shorted capacitor of polar (Pca21) Hf0.5Zr0.5O2 (001) on Ti-ended TiN(111) and under Ir(111), 8 cation planes thick, ordered alloy, rock-salt TiN and fcc Ir strained to fit the film, abrupt single-domain model, polarization counted from cubic fluorite, polarized away from the top interface, at the interface that the polarization points toward
functional: r2SCAN+rVV10
remark: not checked against measurements; the top electrode is strained by up to 6.9%; the film became distorted at an interface; the film reconstructed here
2D density of Zr(film)···Ti(electrode) close contacts: 13.9 per nm²
d_min(Zr_film–Ti_electrode): 2.91 Å
avg. contact length, film Zr to electrode Ti: 3.39 Å